Simulation summary

According to harmonic transition-state theory on optB88-vdW//rev-vdW-DF2, the reaction CH3CH(CH3)OH* → CH3CH(CH3)O* + H* on Ir(111) precovered with 1.9 (EtCp) per nm² (1.61 nm² cell) (remark: the same calculation in rev-vdW-DF2 missed its lab check on clean surfaces' barriers; may be too fast, as any rise to the separated fragments isn't counted) has a log10 of the forward rate constant in s⁻¹ (200 °C) of 8.1, a log10 of the forward rate constant in s⁻¹ (300 °C) of 8.8 and a log10 of the forward rate constant in s⁻¹ (400 °C) of 9.3.
According to harmonic transition-state theory on RPBE//rev-vdW-DF2, PH2* → PH* + H* on Al/Cu-terminated η2-CuAl(001) (axes b < c < a) has a log10 of the forward rate constant in s⁻¹ (200 °C) of 3.4, a log10 of the forward rate constant in s⁻¹ (300 °C) of 5.1, a log10 of the forward rate constant in s⁻¹ (400 °C) of 6.3 and a log10 of the backward rate constant in s⁻¹ (300 °C, per site at unit coverages) of 4.5.
According to harmonic transition-state theory on r2SCAN+rVV10//rev-vdW-DF2, the reaction AlH3(N(CH3)3)* → AlH2(N(CH3)3)* + H* on Al/Co-terminated CoAl(110) precovered with 6.6 Cl per nm² (slab area 0.91 × 10⁻¹⁴ cm² per cell) (remark: the same calculation in rev-vdW-DF2 missed its lab check on clean surfaces' barriers; the layer rearranges into a higher form than its reference, and a lower one may exist; the energy of spin polarization is rev-vdW-DF2's; the slab's lower magnetic state isn't used; may be too fast, as any rise to the separated fragments isn't counted) has a log10 of the forward rate constant in s⁻¹ (200 °C) of 11.9, a log10 of the forward rate constant in s⁻¹ (300 °C) of 12.2 and a log10 of the forward rate constant in s⁻¹ (400 °C) of 12.3.
At the harmonic transition-state theory on r2SCAN+rVV10//rev-vdW-DF2 level, the reaction Al(CH2CHCH2)(N(CH3)2)* → Al(N(CH3)2)* + CH2CHCH2* on Al-terminated NiAl(100) (remark: the same calculation in rev-vdW-DF2 missed its lab check on barriers) shows a log10 of the forward rate constant in s⁻¹ (200 °C) of 3.4, a log10 of the forward rate constant in s⁻¹ (300 °C) of 5.1, a log10 of the forward rate constant in s⁻¹ (400 °C) of 6.2 and a log10 of the backward rate constant in s⁻¹ (300 °C, per site at unit coverages) of 1.3.
At the harmonic transition-state theory on r2SCAN+rVV10//rev-vdW-DF2 level, the elementary step cyclo[C(CH3)(SiI)CHCHCHCH]* → cyclo[C(CH3)(Si)CHCHCHCH]* + I* on ZrSi2(021) with Si termination (lattice setting c < a < b) (remark: the same calculation in rev-vdW-DF2 missed its lab check on barriers) shows a log10 of the forward rate constant in s⁻¹ (200 °C) of 10.4, a log10 of the forward rate constant in s⁻¹ (300 °C) of 11.1, a log10 of the forward rate constant in s⁻¹ (400 °C) of 11.6 and a log10 of the backward rate constant in s⁻¹ (300 °C, per site at unit coverages) of 0.4.
According to harmonic transition-state theory on optB88-vdW//rev-vdW-DF2, Ru(CH2CHCHCH2)(CO)3* → Ru(CO)3* + CH2CHCHCH2* on Ru(0001) precovered with 10.1 O atoms/nm² (slab area 1.59 × 10⁻¹⁴ cm² per cell) (remark: the same calculation in rev-vdW-DF2 missed its lab check on clean surfaces' barriers; a ligand is bound by another atom than usual; the barrier may be too high, as the path starts above the reactants' lowest state; only an estimate, as no saddle converged; may be too fast, as any rise to the separated fragments isn't counted) has a log10 of the forward rate constant in s⁻¹ (200 °C) of 11.4, a log10 of the forward rate constant in s⁻¹ (300 °C) of 12.3 and a log10 of the forward rate constant in s⁻¹ (400 °C) of 12.9.
According to harmonic transition-state theory on r2SCAN+rVV10//rev-vdW-DF2, the reaction SiClI* → SiI* + Cl* on Sc/Si-terminated ScSi(010) (axes c < a < b) (remark: the same calculation in rev-vdW-DF2 missed its lab check on barriers; the saddle is mainly another motion than the bond's breaking) has a log10 of the forward rate constant in s⁻¹ (200 °C) of 12.0, a log10 of the forward rate constant in s⁻¹ (300 °C) of 12.0, a log10 of the forward rate constant in s⁻¹ (400 °C) of 12.0 and a log10 of the backward rate constant in s⁻¹ (300 °C, per site at unit coverages) of -3.2.
At the harmonic transition-state theory on r2SCAN+rVV10//rev-vdW-DF2 level, the reaction Ni(Me-amd)* → Ni* + Me-amd* on Ni/Si-terminated NiSi(010) (axes b < a < c) (Me-amd: N,N'-dimethylacetamidinate) (remark: the same calculation in rev-vdW-DF2 missed its lab check on barriers; the barrier may be too low, as DFT didn't follow the whole path) shows a log10 of the forward rate constant in s⁻¹ (200 °C) of 6.4, a log10 of the forward rate constant in s⁻¹ (300 °C) of 7.6, a log10 of the forward rate constant in s⁻¹ (400 °C) of 8.4 and a log10 of the backward rate constant in s⁻¹ (300 °C, per site at unit coverages) of 5.2.
According to harmonic transition-state theory on RPBE//rev-vdW-DF2, the reaction CH3CCH* → CH2CCH* + H* on Hf/N-terminated HfN(100) has a log10 of the forward rate constant in s⁻¹ (200 °C) of -2.0, a log10 of the forward rate constant in s⁻¹ (300 °C) of 0.5, a log10 of the forward rate constant in s⁻¹ (400 °C) of 2.2, a log10 of the backward rate constant in s⁻¹ (300 °C, per site at unit coverages) of -1.6 and a log10 of the reaction probability per collision from the gas (300 °C) of -6.0.
According to harmonic transition-state theory on rev-vdW-DF2, the reaction Al(N(CH3)2)3* → Al(N(CH3)2)2* + N(CH3)2* on Al-terminated RuAl(100) precovered with 16.1 O per nm² (1.61 nm² cell) (remark: this method missed its lab check on clean surfaces' barriers; the surface itself rearranges; the layer rearranges into a lower form than its reference; counts from the reactant's rearranged layer; the top may be too high, as its layer is in a higher form than the reactant's; may include a further rebuilding of the surface; only an estimate, as no saddle converged; may be too fast, as any rise to the separated fragments isn't counted) has a log10 of the forward rate constant in s⁻¹ (200 °C) of -3.8, a log10 of the forward rate constant in s⁻¹ (300 °C) of -0.7 and a log10 of the forward rate constant in s⁻¹ (400 °C) of 1.4.
At the harmonic transition-state theory on optB88-vdW//rev-vdW-DF2 level, TiO(ads) → Ti(ads) + O(ads) on mixed N/Ti-terminated TiN(100) (remark: the same calculation in rev-vdW-DF2 missed its lab check on barriers) shows a log10 of the forward rate constant in s⁻¹ (200 °C) of -11.4, a log10 of the forward rate constant in s⁻¹ (300 °C) of -7.1, a log10 of the forward rate constant in s⁻¹ (400 °C) of -4.1 and a log10 of the backward rate constant in s⁻¹ (300 °C, per site at unit coverages) of 11.3.
According to harmonic transition-state theory on RPBE//rev-vdW-DF2, the reaction Al(CH3)2* + ZrI4* → Al(CH3)2I* + ZrI3* on Al-terminated D023-ZrAl3(110) (remark: close to its periodic image, so may depend on the cell's size; only an estimate, as no saddle converged) has a log10 of the forward rate constant in s⁻¹ (200 °C, per site at unit coverages) of 3.1, a log10 of the forward rate constant in s⁻¹ (300 °C, per site at unit coverages) of 4.6, a log10 of the forward rate constant in s⁻¹ (400 °C, per site at unit coverages) of 5.7 and a log10 of the backward rate constant in s⁻¹ (300 °C, per site at unit coverages) of 6.4.
According to harmonic transition-state theory on rev-vdW-DF2, CH2CCHNCH2* → CH2CCHNCH* + H* on Al/Cu-terminated θ-CuAl2(101) (remark: this method missed its lab check on barriers) has a log10 of the forward rate constant in s⁻¹ (200 °C) of 3.4, a log10 of the forward rate constant in s⁻¹ (300 °C) of 5.1, a log10 of the forward rate constant in s⁻¹ (400 °C) of 6.3, a log10 of the backward rate constant in s⁻¹ (300 °C, per site at unit coverages) of 8.4 and a log10 of the reaction probability per collision from the gas (300 °C) of 0.0.
According to harmonic transition-state theory on r2SCAN+rVV10//rev-vdW-DF2, the reaction Mo(PF3)3* → Mo(PF3)2* + PF3* on Mo/Si-terminated tetragonal MoSi2(110) (remark: the same calculation in rev-vdW-DF2 missed its lab check on barriers; a ligand is bound by another atom than usual; no saddle, and the path may rise further) has a log10 of the forward rate constant in s⁻¹ (200 °C) of 10.9, a log10 of the forward rate constant in s⁻¹ (300 °C) of 11.5, a log10 of the forward rate constant in s⁻¹ (400 °C) of 11.7 and a log10 of the backward rate constant in s⁻¹ (300 °C, per site at unit coverages) of 13.1.
According to harmonic transition-state theory on optB88-vdW//rev-vdW-DF2, the reaction MoO2Br2* + Si* → MoO2Br* + SiBr* on Si-terminated Mo3Si(110) precovered with 11.8 O per nm² (1.35 nm² cell) (remark: the same calculation in rev-vdW-DF2 missed its lab check on clean surfaces' barriers; the surface itself rearranges; the layer rearranges into a higher form than its reference, and a lower one may exist; the layer has a lower arrangement that the search missed; the barrier may be too low, as DFT didn't follow the whole path; DFT didn't follow the whole path) has a log10 of the forward rate constant in s⁻¹ (200 °C, per site at unit coverages) of -4.7, a log10 of the forward rate constant in s⁻¹ (300 °C, per site at unit coverages) of -1.6 and a log10 of the forward rate constant in s⁻¹ (400 °C, per site at unit coverages) of 0.7.
According to harmonic transition-state theory on rev-vdW-DF2, the reaction MoO2(acac)2* + O* → MoO2(CH3C(O)CHC(CH2)O)(acac)* + OH* on Mo(111) (acac: acetylacetonate) (remark: this method missed its lab check on barriers) has a log10 of the forward rate constant in s⁻¹ (200 °C, per site at unit coverages) of 5.4, a log10 of the forward rate constant in s⁻¹ (300 °C, per site at unit coverages) of 6.7 and a log10 of the forward rate constant in s⁻¹ (400 °C, per site at unit coverages) of 7.6.
According to harmonic transition-state theory on optB88-vdW//rev-vdW-DF2, the reaction Ni(CH2CHCH2)(Cp)* → Ni(CH2CCH2)(Cp)* + H* on Ni-terminated δ-Ni2Si(100) (axes b < a < c) precovered with 13.4 Si per nm² (1.05 nm² cell) (remark: the same calculation in rev-vdW-DF2 missed its lab check on clean surfaces' barriers; the surface itself rearranges; may be too fast, as any rise to the separated fragments isn't counted) has a log10 of the forward rate constant in s⁻¹ (200 °C) of -11.4, a log10 of the forward rate constant in s⁻¹ (300 °C) of -7.0, a log10 of the forward rate constant in s⁻¹ (400 °C) of -3.9 and a log10 of the reaction probability per collision from the gas (300 °C) of -5.5.
At the harmonic transition-state theory on r2SCAN+rVV10//rev-vdW-DF2 level, the reaction IrCl* → Ir* + Cl* on Al/Ir-terminated IrAl(110) precovered with 3.9 I per nm² (slab area 1.02 × 10⁻¹⁴ cm² per cell) (remark: the same calculation in rev-vdW-DF2 missed its lab check on clean surfaces' barriers) shows a log10 of the forward rate constant in s⁻¹ (200 °C) of 6.2, a log10 of the forward rate constant in s⁻¹ (300 °C) of 7.3, a log10 of the forward rate constant in s⁻¹ (400 °C) of 8.2 and a log10 of the backward rate constant in s⁻¹ (300 °C, per site at unit coverages) of 10.3.
According to harmonic transition-state theory on RPBE//rev-vdW-DF2, the reaction Ti(N(CH3)2)2Cl2* → Ti(N(CH3)2)2Cl* + Cl* on Al-terminated Al3Ti(110) precovered with 7.1 CH3 per nm² (slab area 1.4 × 10⁻¹⁴ cm² per cell) (remark: an adsorbed state may be short-lived; the layer has a lower arrangement that the search missed; the layer rearranges into a higher form than its reference, and a lower one may exist; the search may have missed a lower arrangement of the layer; the layer is metastable; only an estimate, as no saddle converged; may be too fast, as any rise to the separated fragments isn't counted; the reactant is unbound in this method, so this means little) has a log10 of the forward rate constant in s⁻¹ (200 °C) of -7.2, a log10 of the forward rate constant in s⁻¹ (300 °C) of -3.9 and a log10 of the forward rate constant in s⁻¹ (400 °C) of -1.6.
At the harmonic transition-state theory on RPBE//rev-vdW-DF2 level, NHNH* → NHN* + H* on Rh(100) shows a log10 of the forward rate constant in s⁻¹ (200 °C) of 3.0, a log10 of the forward rate constant in s⁻¹ (300 °C) of 4.8, a log10 of the forward rate constant in s⁻¹ (400 °C) of 6.2, a log10 of the backward rate constant in s⁻¹ (300 °C, per site at unit coverages) of 4.0 and a log10 of the reaction probability per collision from the gas (300 °C) of 0.0.
At the harmonic transition-state theory on r2SCAN+rVV10//rev-vdW-DF2 level, the reaction SiBrCH3* → CH3* + SiBr* on Si-terminated Mo5Si3(110) (remark: the same calculation in rev-vdW-DF2 missed its lab check on barriers) shows a log10 of the forward rate constant in s⁻¹ (200 °C) of -4.5, a log10 of the forward rate constant in s⁻¹ (300 °C) of -1.4, a log10 of the forward rate constant in s⁻¹ (400 °C) of 0.7 and a log10 of the backward rate constant in s⁻¹ (300 °C, per site at unit coverages) of 1.4.
At the harmonic transition-state theory on RPBE//rev-vdW-DF2 level, CH3CH(CH2)CH3 elimination from Al(CH3CH(CH2)CH3)3* to Al(CH3CH(CH2)CH3)2* + CH3CH(CH2)CH3* on Al/Sc-terminated Al3Sc(111) with a Cl precoverage of 6.9 per nm² (slab area 2.03 × 10⁻¹⁴ cm² per cell) (remark: the layer rearranges into a higher form than its reference, and a lower one may exist; may be too fast, as any rise to the separated fragments isn't counted; the reactant is unbound in this method, so this means little) shows a log10 of the forward rate constant in s⁻¹ (200 °C) of 2.9, a log10 of the forward rate constant in s⁻¹ (300 °C) of 4.6 and a log10 of the forward rate constant in s⁻¹ (400 °C) of 5.8.
According to harmonic transition-state theory on optB88-vdW//rev-vdW-DF2, dissociation of adsorbed HN(CH3)2 into N(CH3)2* and H* on Al-terminated Ni2Al3(10-11) (remark: the same calculation in rev-vdW-DF2 missed its lab check on barriers) has a log10 of the forward rate constant in s⁻¹ (200 °C) of 7.6, a log10 of the forward rate constant in s⁻¹ (300 °C) of 8.7, a log10 of the forward rate constant in s⁻¹ (400 °C) of 9.4, a log10 of the backward rate constant in s⁻¹ (300 °C, per site at unit coverages) of 1.2 and a log10 of the reaction probability per collision from the gas (300 °C) of 0.0.
At the harmonic transition-state theory on rev-vdW-DF2 level, the reaction TiCpCl3* + Si* → TiCpCl2* + SiCl* on Si/Ti-terminated Ti5Si3(0001) (remark: this method missed its lab check on barriers; the program warned about an electronic state) shows a log10 of the forward rate constant in s⁻¹ (200 °C, per site at unit coverages) of -2.7, a log10 of the forward rate constant in s⁻¹ (300 °C, per site at unit coverages) of -0.1 and a log10 of the forward rate constant in s⁻¹ (400 °C, per site at unit coverages) of 1.8.